First-principles data

CaAgIn4 (Cmcm) by r2SCAN => bulk modulus 51 GPa
Ta3MoSe8 (Pm) by optB86b-vdW => net magnetic moment 0.00 μB/atom
CsCl-type AlLi(110) surface by r2SCAN => surface energy 0.60 J/m2
Mn3TaHf2(01-12) surface (No. 164), spin polarization neglected by PBEsol => surface energy 2.76 J/m2